Calculated properties

TiTaRuCu (F-43m), under an applied pressure of 2 GPa by optB86b-vdW -> density of states within about 0.2 eV of the Fermi energy 0.783 states/eV per atom, average v_F 2.685 10⁵ m/s